{"compound": "Cd3Sn3Se2Te4", "space_group": "C2/m", "system": "on the lattice of Pb3Sn3Se2Te4", "method": "r2SCAN meta-GGA", "mean nearest-neighbour (NN) spacing [Å]": 2.977, "Cd-site bond length averaged over the 6 nearest neighbours [Å]": 3.119}
{"compound": "CuAg", "space_group": "P-6m2, #187", "system": "using the PdAg cell parameters", "method": "r2SCAN meta-GGA", "mean nearest-neighbour (NN) spacing [Å]": 2.817, "Cu-site bond length averaged over the 12 nearest neighbours [Å]": 2.828}
{"compound": "La2CdCu", "space_group": "P4/mmm", "system": "on the lattice of La2AgCu", "method": "r2SCAN meta-GGA", "mean nearest-neighbour (NN) spacing [Å]": 3.169, "Cd-site bond length averaged over the 14 nearest neighbours [Å]": 3.516}
{"compound": "Cu2AlBS4", "space_group": "I-4", "system": "+1.6% biaxial strain in the (001) plane, other dimensions held", "method": "HSE06 hybrid DFT", "mean nearest-neighbour (NN) spacing [Å]": 2.094, "shortest Cu–neighbor distance in the first coordination shell [Å]": 2.322, "d_max from Cu to its first coordination shell [Å]": 2.389}
{"compound": "GaAl2As3", "space_group": "I-4m2", "system": "+2.4% biaxial strain in the (110) plane, other dimensions held", "method": "r2SCAN meta-GGA", "mean nearest-neighbour (NN) spacing [Å]": 2.495, "shortest Ga–neighbor distance in the first coordination shell [Å]": 2.499, "d_max from Ga to its first coordination shell [Å]": 2.499}
{"compound": "CdPt2Si2", "space_group": "C2/m, #12", "system": "using the MgPt2Si2 cell parameters", "method": "r2SCAN meta-GGA", "mean nearest-neighbour (NN) spacing [Å]": 2.494, "Cd-site bond length averaged over the 18 nearest neighbours [Å]": 3.221}
{"compound": "CdI2-type HfS2", "system": "[1-100]–[11-20] shear strain: +1.5%", "method": "r²SCAN+D3(BJ)", "mean nearest-neighbour (NN) spacing [Å]": 2.534, "shortest S–neighbor distance in the first coordination shell [Å]": 2.534, "d_max from S to its first coordination shell [Å]": 2.547}
{"compound": "Ga2S3", "space_group": "Imm2, #44", "method": "r2SCAN meta-GGA", "remark": "doubtful: two programs disagree under PBEsol", "mean nearest-neighbour (NN) spacing [Å]": 2.249}
{"compound": "YCu2Ga2", "space_group": "I4/mmm", "system": "on the lattice of YZn2Ga2", "method": "DFT (PBEsol)", "mean nearest-neighbour (NN) spacing [Å]": 2.589, "Cu-site bond length averaged over the 5 nearest neighbours [Å]": 2.480}
{"compound": "Ga5P3As2", "space_group": "Imm2, #44", "system": "using the Al5P3As2 cell parameters", "method": "r2SCAN meta-GGA", "mean nearest-neighbour (NN) spacing [Å]": 2.386, "Ga-site bond length averaged over the 4 nearest neighbours [Å]": 2.405}
{"compound": "Ru2Cu", "space_group": "I4/mmm, #139", "system": "using the Ru2Pt cell parameters", "method": "r2SCAN meta-GGA", "mean nearest-neighbour (NN) spacing [Å]": 2.630, "Cu-site bond length averaged over the 12 nearest neighbours [Å]": 2.755}
{"compound": "rock-salt InSe", "space_group": "Fm-3m, #225", "system": "+2.25% equibiaxial strain in (001)", "method": "r2SCAN meta-GGA", "remark": "doubtful: the k-mesh, or the interpolation on it, may be too coarse", "mean nearest-neighbour (NN) spacing [Å]": 2.857, "shortest Se–neighbor distance in the first coordination shell [Å]": 2.857, "strain perpendicular to the (001) plane [%]": -2.533}
{"compound": "Ga4AsBi3", "space_group": "I-42m", "system": "on the lattice of Ga4AsSb3", "method": "r2SCAN meta-GGA", "mean nearest-neighbour (NN) spacing [Å]": 2.520, "Bi-site bond length averaged over the 4 nearest neighbours [Å]": 2.668}
{"compound": "SrSiO3", "space_group": "P212121", "system": "on the lattice of BaSiO3", "method": "r2SCAN meta-GGA", "mean nearest-neighbour (NN) spacing [Å]": 1.791, "Sr-site bond length averaged over the 7 nearest neighbours [Å]": 2.738}
{"compound": "ScGaN2", "space_group": "Pmc21", "system": "on the lattice of ScAlN2", "method": "DFT (PBEsol)", "mean nearest-neighbour (NN) spacing [Å]": 1.951, "Ga-site bond length averaged over the 4 nearest neighbours [Å]": 1.970}
{"compound": "WPt2Ni", "space_group": "I4/mmm, #139", "system": "using the WRu2Ni cell parameters", "method": "r2SCAN meta-GGA", "mean nearest-neighbour (NN) spacing [Å]": 2.639, "Pt-site bond length averaged over the 12 nearest neighbours [Å]": 2.670}